With HSE06, we obtain for Al$_2$NiRh (Pmma) (remark: doubtful: it includes the strain energy of another functional's geometry) an E$_{form}$ of -1.0 eV per atom. Calculations on Cr$_2$V (Fd$\bar{3}$m) with WC yield an average DOS within approximately ±0.2 eV of the Fermi level of 1.374 states/eV per atom. Calculations on Cu$_2$Ni$_3$Y (P6/mmm) with HSE06 yield an incompressibility of 136 GPa. Calculations on NiTiGe (Pnma) ((001)-plane biaxial strain: +1.5%) with r2SCAN+rVV10 yield a total energy per atom referenced to zero strain of 5.584 meV/atom and an average in-plane normal stress (+ tensile, − compressive) of 4.293 GPa.